DFT results

Formula & Symmetry & Theory & Remark & μ$_h$ along c at 300 K [cm²/(V s)] & Hole drift mobility perpendicular to the plane of strain (T = 300 K) [cm²/(V s)] \\
\hline
ZrSiC$_2$ & P3m1 & PBEsol on HSE06 bands + SOC & doubtful & 5.524 & 5.524 \\